## TiCl4 adsorbed on bare monoclinic HfO2(-111), coverage 0.76 per nm², intact
RPA+rSE@PBEsol//r2SCAN+rVV10 results
remark: not checked against measurements
adsorption energy, defined as E(adsorbate/surface) − E(surface) − E(free adsorbate): -3.11 eV